DFT results

| Formula | System | Method | Remark | Result |
|---|---|---|---|---|
| gaseous Ga(guan)3 | guan: N,N'-diisopropyl-2-dimethylamidoguanidinato | PBE0-D3(BJ) | - | shortest Ga-N distance, centre to ligand 2.027 Å; upper end of the range of central Ga to ligand N distances 2.135 Å; IAO partial charge of the central Ga atom 0.88 e; QTAIM charge on the central Ga 1.84 e |
| a-InGaZnO₄ (low density, 5.24 g/cc) | O atom (bonded to 3 In and 1 Ga; 2.62 Å from the defect) at an O vacancy holding one H (charge +1; as H on metal; the missing O was bonded to 2 In and 1 Ga; nearest metals Ga at 1.8 Å, In at 2.3 Å, In at 2.4 Å, Ga at 3.3 Å and In at 3.4 Å) | LAK on r²SCAN geometries | such values missed their lab check; a learned potential made the glass | ¹⁷O quadrupole coupling C_Q (eQV_zz/h) -1.77 MHz |
| hydroxylated α-Al₂O₃(0001) (15.3 bridging OH/nm²) | ordered monolayer of the aminosilane C16H21NSi (O-H* + R-SiMe2(NMe2) → O-SiMe2R* + HNMe2, R = biphenyl-4-yl), 2.56 molecules per nm², 2 per cell | r²SCAN+rVV10 on rev-vdW-DF2 geometries | this kind of calculation missed its lab check; such changes were mostly too negative | Φ_coated − Φ_uncoated (step in E_vac at zero band bending) 0.39 eV |
| isolated neutral Hf–Ir diatomic system | lowest electronic state found, relative to the separate atoms | scalar-relativistic Hartree-Fock | not checked against measurements; lacks spin-orbit coupling, which matters here | pair potential V(r) at r = 1.8 Å 2.918 eV; pair potential V(r) at r = 2 Å 0.173 eV |
| amorphous Ga₂O₃ | Ga atom (neighbours O at 1.82, 1.85, 1.90, 1.92 and 2.25 Å; nearest metal Ga at 2.82 Å; 4.59 Å from the defect) at an O vacancy (charge +1; the missing O was bonded to 3 Ga; nearest metals Ga at 1.9 Å, Ga at 2.2 Å, Ga at 2.6 Å, Ga at 2.7 Å and Ga at 2.9 Å) | LAK on r²SCAN geometries | a learned potential made the glass; this form is never the stable one in HSE06 | integrated s spin density within the atom's PAW sphere 0.006 electrons; p-electron spin moment of the atom within its PAW sphere 0.006 electrons; net spin of d character in the atom's projector augmented-wave sphere 0.001 electrons |
| gaseous AlCl2(StBu)⁻ | doublet, anion of: (tert-butanethiolato)dichloroaluminium | ωB97X-D3(BJ) | - | ZPE correction 3.461 eV |
| bare Co(0001) slab | reacted HCl (split into Cl (on Co) and H (on Co)), coverage 1.19 per nm² | r²SCAN on r²SCAN+rVV10 geometries | other products may be lower | work function (WF) of the surface with the adsorbed species 4.98 eV |
| Al_Hf in the Mo(110)/m-HfO₂(010)/Mo(110) stack | 10.4 Å from the electrode's outer plane at interface 1, in the monoclinic HfO2, at a site bonded to 7 O, 9.4×10¹³ per cm² | HSE06 | one site in one model; a hybrid's energy for a metal is a doubtful reference; not checked against measurements | defect formation energy, Fermi level at that of the electrode, fcc Al and hcp Hf references 2.36 eV |